Computed values

Task: estimate the DFT-r2SCAN result for Cu_i in amorphous Y2O3 (q = +1, midgap Fermi level, mean over the most stable site in each supercell) (remark: not checked against measurements; a learned potential made the glass; the glass settled further in some cells).
Answer: incorporation energy with respect to bulk Cu 0.28 eV and solution energy relative to a free Cu atom -3.62 eV

Q: What does optB86b-vdW on r2SCAN geometries give for the Mn interstitial in CoSi2 in Fm-3m, No. 225 (remark: not checked against measurements)?
A: The E_sol(Mn) vs. bulk Mn is -0.57 eV.

Q: What does DFT-r2SCAN give for Co at the Si position in TiSi2 in Fddd, No. 70 (Δμ_i ≤ 0 and vacancy E_f ≥ 0 as the only bounds on the rich limits, no limits from other compounds) (remark: not checked against measurements)?
A: The heat of solution of bulk cobalt at the Ti-rich limit is 0.65 eV and the heat of solution of bulk cobalt at the Si-rich limit is 1.44 eV.

Task: estimate the RPBE on r2SCAN geometries result for a W substitutional in Os in P63/mmc, No. 194 (remark: not checked against measurements).
Answer: E_sol(W) vs. bulk W -0.32 eV

Q: What does PBEsol on r2SCAN geometries give for an extra Ru atom in phosphosilicate glass with one P to eight Si (charge +3, Fermi level at mid-gap, mean over cells' lowest sites) (remark: not checked against measurements; the glass is a bond-switching model)?
A: The incorporation energy with respect to bulk Ru is 9.38 eV and the solution energy relative to a free Ru atom is 1.62 eV.

Q: What does PBEsol on r2SCAN geometries give for an extra Bi atom in amorphous Al2O3 (charge +3, Fermi level at mid-gap, mean over cells' lowest sites) (remark: not checked against measurements; a learned potential made the glass; the glass settled further in some cells)?
A: The incorporation energy with respect to bulk Bi is 2.95 eV and the solution energy relative to a free Bi atom is 0.05 eV.

Task: estimate the PBEsol on r2SCAN geometries result for Si_i in amorphous Ti38B25N37 (initial guess: largest voids, structure relaxed, mean across sites) (remark: not checked against measurements; a learned potential made the glass).
Answer: incorporation energy with respect to bulk Si 0.47 eV

Q: What does DFT-r2SCAN give for Mo_i in amorphous La2O3 (q = +2, midgap Fermi level, mean over the most stable site in each supercell) (remark: not checked against measurements; a learned potential made the glass; charge or spin leaves the guest in some cells; the glass settled further in some cells)?
A: The incorporation energy with respect to bulk Mo is 1.39 eV and the solution energy relative to a free Mo atom is -4.22 eV.

Task: estimate the DFT-r2SCAN result for an interstitial metal atom, Rh, in a-SiN:H with hydrogen concentration of 20 at.% (q = +1, midgap Fermi level, mean over the most stable site in each supercell) (remark: not checked against measurements; the glass is a bond-switching model; the glass settled further in some cells).
Answer: incorporation energy with respect to bulk Rh 1.88 eV and solution energy relative to a free Rh atom -3.53 eV

Q: What does PBEsol on r2SCAN geometries give for an extra Cu atom in amorphous SiOₓ with x = 1.5 (charge -1, Fermi level at mid-gap, mean over cells' lowest sites) (remark: not checked against measurements; the glass is a bond-switching model; the glass settled further in some cells)?
A: The incorporation energy with respect to bulk Cu is 2.69 eV and the solution energy relative to a free Cu atom is -1.38 eV.

Task: estimate the optB86b-vdW on r2SCAN geometries result for Si at the Cu position in CuAl2 in I4/mcm, No. 140 (Δμ_i ≤ 0 and vacancy E_f ≥ 0 as the only bounds on the rich limits, no limits from other compounds) (remark: not checked against measurements).
Answer: heat of solution of bulk silicon at the Cu-rich limit 0.76 eV and heat of solution of bulk silicon at the Al-rich limit 0.28 eV

Task: estimate the PBEsol on r2SCAN geometries result for Co at the Nb position in Nb2N in P-31m, No. 162 (remark: not checked against measurements).
Answer: solution energy of Co relative to bulk Co and bulk Nb 2.49 eV

Q: What does optB86b-vdW on r2SCAN geometries give for Mo on Cu's site in Cu in Fm-3m (remark: not checked against measurements)?
A: The E_sol(Mo) vs. bulk Mo is 1.80 eV.

Q: What does DFT-r2SCAN give for the H interstitial in ZrC in Fm-3m, No. 225 (lowest-energy site, H coordinated by 1 C, relative to gas-phase H2) (remark: not checked against measurements)?
A: The solution energy E_sol excluding zero-point energy is 0.58 eV and the dissolution energy including zero-point vibrational energy is 0.75 eV.

Task: estimate the optB86b-vdW on r2SCAN geometries result for the Ru interstitial in TiN in Fm-3m, No. 225 (remark: not checked against measurements).
Answer: E_sol(Ru) vs. bulk Ru 9.46 eV

Q: What does r2SCAN+rVV10 on rescaled r2SCAN geometries give for S at a vacancy trap on the Sc sublattice of Al3Sc in Pm-3m, No. 221 (S coordinated by 4 Al and 1 Sc, vacancy formation energy included, S from H2S releasing H2, removed Sc referenced to elemental Sc) (remark: not checked against measurements)?
A: The solution energy E_sol excluding zero-point energy is 2.86 eV and the heat of solution with the ZPE correction calculated in r2SCAN is 2.77 eV.

Q: What does HSE06 on r2SCAN geometries give for an interstitial metal atom, Ba, in a-SiN:H with hydrogen concentration of 20 at.% (q = +1, midgap Fermi level, mean over the most stable site in each supercell) (remark: not checked against measurements; the glass is a bond-switching model; charge or spin leaves the guest in some cells)?
A: The solution energy relative to a free Ba atom is -2.90 eV.

Q: What does r2SCAN+rVV10 give for one Ar atom in organosilicate glass (SiCOH) with one methyl group to each Si (modelled as Si22C22O33H66) (at one cell's lowest site, centred 2.87 Å from the nearest atom of the undisturbed glass, closest contact Ar to H 2.94 Å) (remark: not checked against measurements; the glass is a bond-switching model)?
A: The E(host + dissolved gas) − E(host) − E(free gas) is -0.21 eV and the change in zero-point energy on dissolution is 0.01 eV.

Task: estimate the PBE0-D3(BJ) on r2SCAN+rVV10 geometries result for one H2O molecule in InGaZnO4 glass (most stable site in a single supercell, center 2.07 Å from the nearest unperturbed host atom, shortest guest–host distance d(H–O) = 1.62 Å) (remark: not checked against measurements; a learned potential made the glass; for the intact gas, which may also react with the glass).
Answer: E(host + dissolved gas) − E(host) − E(free gas) -0.82 eV

Q: What does r2SCAN on r2SCAN+rVV10 geometries give for one N2 molecule in SiBCN glass (H atomic fraction 8%, model stoichiometry Si28B24N54C8H10) (most stable site in a single supercell, center 2.71 Å from the nearest unperturbed host atom, shortest guest–host distance d(N–H) = 2.45 Å) (remark: not checked against measurements; the glass is a bond-switching model; for the intact gas, which may also react with the glass)?
A: The E(host + dissolved gas) − E(host) − E(free gas) is 0.11 eV.

Q: What does DD-PBE0 on r2SCAN geometries give for an extra In atom in amorphous SiO2 with one OH group to six Si (charge 0, mean over cells' lowest sites) (remark: not checked against measurements; the glass is a bond-switching model)?
A: The solution energy relative to a free In atom is -0.07 eV.

Task: estimate the DFT-r2SCAN result for Co_i in amorphous Si3N4 (q = +3, midgap Fermi level, mean over the most stable site in each supercell) (remark: not checked against measurements; a learned potential made the glass; charge or spin leaves the guest in some cells; the guest binds to a flaw of the glass in some cells; an electronic state is unsure).
Answer: incorporation energy with respect to bulk Co 4.89 eV and solution energy relative to a free Co atom 0.26 eV

Task: estimate the r2SCAN+rVV10 on r2SCAN geometries result for an extra Na atom in amorphous LaAlO3 (charge +1, Fermi level at mid-gap, mean over cells' lowest sites) (remark: not checked against measurements; a learned potential made the glass).
Answer: incorporation energy with respect to bulk Na -1.19 eV and solution energy relative to a free Na atom -2.33 eV

Q: What does DFT-r2SCAN give for an interstitial Ge atom in amorphous hydrogenated silicon carbonitride, a-SiCN:H, containing 39 at.% H (in the 0 charge state, mean over the most stable site of each cell) (remark: not checked against measurements; the glass is a bond-switching model)?
A: The incorporation energy with respect to bulk Ge is 1.21 eV and the solution energy relative to a free Ge atom is -2.67 eV.

Q: What does optB86b-vdW on r2SCAN geometries give for Mo at the Ti position in Ti2CN in I41/amd, No. 141 (atomically ordered alloy) (remark: not checked against measurements)?
A: The solution energy of Mo relative to bulk Mo and bulk Ti is 2.33 eV.

Q: What does DD-PBE0 on r2SCAN geometries give for an extra Mo atom in amorphous Nb2O5 (charge +1, Fermi level at mid-gap, mean over cells' lowest sites) (remark: not checked against measurements; a learned potential made the glass)?
A: The solution energy relative to a free Mo atom is -5.98 eV.

Task: estimate the rev-vdW-DF2 on r2SCAN+rVV10 geometries result for one CO molecule in hydrogenated a-Si containing 10 atomic percent hydrogen (represented by H12Si108) (most stable site in a single supercell, center 2.88 Å from the nearest unperturbed host atom, shortest guest–host distance d(C–Si) = 2.62 Å) (remark: not checked against measurements; a learned potential made the glass; for the intact gas, which may also react with the glass).
Answer: E(host + dissolved gas) − E(host) − E(free gas) 0.14 eV

Task: estimate the r2SCAN on r2SCAN+rVV10 geometries result for one HF molecule in hydrogenated amorphous silicon carbide (SiC:H) with 42% H (modelled as Si40C44H60) (at one cell's lowest site, centred 2.22 Å from the nearest atom of the undisturbed glass, closest contact H to H 1.45 Å) (remark: not checked against measurements; the glass is a bond-switching model).
Answer: E(host + dissolved gas) − E(host) − E(free gas) -0.21 eV

Q: What does r2SCAN+rVV10 give for one HF molecule in SiO2 glass with six Si atoms per OH group (represented by Si36O75H6) (most stable site in a single supercell, center 2.51 Å from the nearest unperturbed host atom, shortest guest–host distance d(H–O) = 1.81 Å) (remark: not checked against measurements; the glass is a bond-switching model)?
A: The E(host + dissolved gas) − E(host) − E(free gas) is -0.56 eV and the change in zero-point energy on dissolution is 0.07 eV.

Task: estimate the PBEsol on r2SCAN geometries result for Mg on Al's site in RuAl in Pm-3m (rich limits set by the pure elements or spontaneous vacancies, ignoring other compounds) (remark: not checked against measurements).
Answer: heat of solution of bulk magnesium at the Ru-rich limit 0.63 eV and heat of solution of bulk magnesium at the Al-rich limit 1.89 eV

Q: What does PBE0-D3(BJ) on r2SCAN+rVV10 geometries give for one NO molecule in densified amorphous SiO2 (at one cell's lowest site, centred 2.58 Å from the nearest atom of the undisturbed glass, closest contact N to O 2.68 Å) (remark: not checked against measurements; the glass is a bond-switching model; the search can miss sites where the gas takes an electron or reacts)?
A: The E(host + dissolved gas) − E(host) − E(free gas) is -0.02 eV.

Q: What does PBEsol on r2SCAN geometries give for an interstitial Rb atom in OSG (SiCOH) with two methyl groups per three Si atoms (q = +1, midgap Fermi level, mean over the most stable site in each supercell) (remark: not checked against measurements; the glass is a bond-switching model)?
A: The incorporation energy with respect to bulk Rb is -1.85 eV and the solution energy relative to a free Rb atom is -2.68 eV.